DFT results

| compound | system | functional | remark | C_Q(⁶⁷Zn) [MHz] |
|---|---|---|---|---|
| InGaZnO4 with an amorphous structure | Zn atom (bonded to 4 O; 3.51 Å from the defect) at an O vacancy holding two H (charge 0; as two H on metals; the missing O was bonded to 2 Ga and 1 Zn; nearest metals Ga at 1.9 Å, Zn at 2.1 Å, Ga at 2.5 Å, Ga at 3.1 Å and Zn at 3.4 Å) | HSE06 on r²SCAN geometries | such values missed their lab check; a learned potential made the glass | -19.5 |